Compound & Space group & System & Theory & Remark & Result \\
\hline
hexagonal NiTiSc & P-62m, no. 189 & substitutional vanadium impurity at the titanium site, 1 in every 9 substituted & GGA-PBEsol & - & density of states within about 0.4 eV of the Fermi level 0.961 states/eV per atom; spin polarisation near the Fermi level 0.68 %; net spin moment of the cell 0.602 μB; largest spin moment on one atom 0.427 μB \\
rhombohedral CuNi3S8 & R-3, no. 148 & neutral sulfur vacancy (V_{S}) (next to 3 Ni and 1 S), simulation box of 24 atoms & GGA-PBEsol & - & density of states within about 0.4 eV of the Fermi level 0.598 states/eV per atom \\
sodalite-type Al6Ca4O13 & - & substitutional mercury impurity at the aluminum site (Hg_{Al}), 1 in every 12 substituted & PBEsol+D3(BJ) & doubtful: it includes the strain energy of another functional's geometry & substitution energy 9.00 eV \\
orthorhombic AuNb & Cmme, no. 67 & (100) surface plane, film 5.4 angstroms in thickness & MS-PBEl & doubtful: it includes the strain energy of another functional's geometry & surface energy 1.85 J/m2 \\
cubic ZnNi4U & F-43m, no. 216 & substitutional lithium impurity at the zinc site (Li_{Zn}), 1 in every 4 substituted & HISS & - & density of states within about 0.4 eV of the Fermi level 0.643 states/eV per atom \\
rhombohedral Al4C3 & - & substitutional copper impurity at the aluminum site (Cu_{Al}) (site 2 of 2), 1 in every 16 substituted & GGA-PBEsol & doubtful & net spin moment of the cell 0.434 μB; largest spin moment on one atom 0.076 μB \\
trigonal Cd2SeTe & P3m1, no. 156 & substitutional bismuth impurity at the cadmium site (Bi_{Cd}) (next to 1 Se and 3 Te), 1 in every 16 substituted & r²SCAN & - & substitution energy 2.32 eV \\
vacancy-ordered double perovskite Cs2TeCl6 & - & (111) surface plane, film 6.0 angstroms in thickness & GGA-PBEsol & - & electron affinity 3.29 eV \\
TaIrZn2 & F-43m & - & rVV10 & doubtful: it includes the strain energy of another functional's geometry & formation energy -0.22 eV/atom \\
rhombohedral InPt8Ca3 & R3m, no. 160 & substitutional tin impurity at the indium site (Sn_{In}), 1 in every 4 substituted & GGA-PBEsol & - & density of states within about 0.4 eV of the Fermi level 0.491 states/eV per atom \\
monoclinic ZnAgPd3 & C2/m, no. 12 & neutral silver vacancy (V_{Ag}), simulation box of 30 atoms & r²SCAN & - & density of states within about 0.4 eV of the Fermi level 0.437 states/eV per atom \\
cubic Cu3Pt & Pm-3m, no. 221 & substitutional cadmium impurity at the copper site (Cd_{Cu}), 1 in every 24 substituted & DFT-LDA & doubtful: it includes the strain energy of another functional's geometry & substitution energy 0.01 eV \\